First-principles data

[HSE06-D3(BJ) on r2SCAN+rVV10 geometries] one HF molecule on free-standing monolayer 1H-WS2 with two S vacancies, one in each face and as close as they can be, in its physisorption well (remark: the molecule can also react with the sheet): calculated Eg at Γ (79-atom periodic sheet) = 1.79 eV
[HSE06-D3(BJ) on r2SCAN+rVV10 geometries] single He atom on a pristine freestanding 1H-WSe₂ monolayer, in its physisorption well: calculated Eg at Γ (81-atom periodic sheet) = 2.03 eV
[r2SCAN+rVV10] one Kr atom on free-standing monolayer h-BN with a four-atom hole (one N and its three neighbours) whose 6 rim atoms are replaced by O, in its physisorption well: calculated Eg at Γ (68-atom periodic sheet) = 5.36 eV
[HSE06-D3(BJ) on r2SCAN+rVV10 geometries] one Ar atom on free-standing monolayer h-BN with a four-atom hole (one N and its three neighbours) whose 6 rim atoms are replaced by O, at the transition state for passing through: calculated Eg at Γ (68-atom periodic sheet) = 5.86 eV